DFT results

## CuZr<sub>4</sub>P [No. 124], compare: mixture
DFT (PBEsol) results
volume V from the PBE functional revised for solids (PBEsol): 18.23 Å³ per atom
PBEsol formation enthalpy ΔH<sub>f</sub> at 0 K: -0.628 eV per atom

## NbP [No. 109], Ne<sub>i</sub>
r2SCAN meta-GGA results
binding energy E<sub>b</sub> of one inserted Ne atom: -6.07 eV
ΔV on adding one Ne atom: 13.2 Å³
difference in total cell magnetic moment (with minus without one interstitial Ne atom): 0.00 μB

## CuMg<sub>4</sub> [No. 87]
OFR2 results
magnetization: 0.00 T
magnitude of the spin polarization at the Fermi level: 0.00 %

## Fe2Zn3 [I4/mmm]
r2SCAN meta-GGA results
ρ: 7.83 g/cm³
energy above the convex hull of competing phases: 45 meV/atom
cohesive energy of the solid: 2.73 eV per atom
D(E<sub>F</sub>): 0.45 per eV per atom